Computed values

At the GGA-PBEsol level, Li at an interstitial site in bixbyite In2O3 (space group Ia-3, no. 206) (charge +1) shows a d(Li–O) for the 5th–6th nearest O atoms of 2.65 angstrom, a Li–O stretching force constant for the 5th to 6th nearest O atoms of -0.7 eV/Å², a d(Li–In) for the 2nd–5th nearest In atoms of 2.67 angstrom and a Li–In stretching force constant for the 2nd to 5th nearest In atoms of 2.6 eV/Å². At the r²SCAN level, a Li-on-Be substitution in wurtzite BeO (space group P6_3mc, no. 186) (charge -1) shows a lithium–oxygen distance for the 3 closest oxygen neighbors of 1.80 angstrom, a longitudinal force constant ΦL(Li–O) for the 3 O atoms nearest to Li of 5.2 eV/Å², an interatomic distance r(Li–O) to the 4th closest O atom of 1.82 angstrom and a spring constant along the line from lithium to the 4th closest oxygen atom of 4.5 eV/Å².